Q: What does ωB97X-D3(BJ) give for gaseous AuO⁺ (triplet, cation of: gold monoxide)?
A: The gold–oxygen distance is 1.937 angstrom.